Relaxed structures from a DFT study of a free-standing (111) film of 5 cation layers cut from polar orthorhombic (Pca21) HfO2; polar axis c, with 1 × (O replaced by 2 F) on each face per 45 Å² cell

They can include metastable forms, forms that only their symmetry keeps from distorting, and reference structures, such as a clean host or a free molecule. Many lattices were held, and may come from another functional. Learned potentials proposed many of the starting structures, and made any amorphous part.

A film (4 F, 20 Hf and 38 O atoms), relaxed in r2SCAN+rVV10:
62
Lattice="7.1084 0 0 3.5377 6.319 0 0 0 30" pbc="T T F"
F 7.004 4.729 6.988
F 9.106 6.108 7.965
O 3.467 2.495 8.261
O 4.827 6.087 8.298
O 6.953 2.388 8.519
Hf 1.729 1.621 8.883
Hf 6.947 4.598 8.882
Hf 5.13 1.628 9.098
Hf 3.425 4.889 9.172
O 8.767 3.868 9.526
O 3.545 0.219 9.642
O 5.198 3.916 9.658
O 6.448 0.24 10.18
O 1.627 1.529 10.906
O 4.667 1.969 11.049
O 7.107 4.557 11.309
O 3.387 4.448 11.488
Hf 3.455 0.423 11.764
Hf 8.752 3.396 11.927
Hf 5.351 3.688 11.912
Hf 7.086 0.313 12.091
O 6.92 2.29 12.591
O 5.318 5.76 12.586
O 8.7 6.298 12.744
O 2.878 2.069 13.023
O 5.075 3.511 13.92
O 8.26 3.986 13.85
O 7.148 0.224 14.255
O 3.343 0.109 14.803
Hf 6.988 2.466 14.759
Hf 8.85 5.684 14.861
Hf 3.497 2.243 15.003
Hf 5.175 5.373 14.98
O 5.357 1.444 15.535
O 3.304 4.262 15.565
O 1.555 2.022 15.708
O 6.458 4.03 15.997
O 8.631 5.517 16.902
O 4.655 5.976 16.851
O 3.577 2.188 17.188
Hf 3.391 4.435 17.693
O 6.859 2.083 17.823
Hf 5.147 1.037 17.937
Hf 1.734 1.362 17.907
Hf 7.075 4.229 17.97
O 8.887 3.433 18.401
O 6.796 6.21 18.536
O 5.097 3.953 18.668
O 10.036 6.009 18.976
O 4.549 1.604 19.788
O 1.568 1.261 19.947
O 7.133 4.184 20.165
Hf 3.356 0.032 20.695
Hf 5.24 3.349 20.664
O 3.264 3.929 20.816
Hf 10.456 6.245 20.924
Hf 8.588 3.032 21.173
O 6.65 1.953 21.409
O 5.198 5.38 21.419
O 8.617 5.865 21.545
F 2.906 1.542 22.037
F 8.335 3.41 23.012
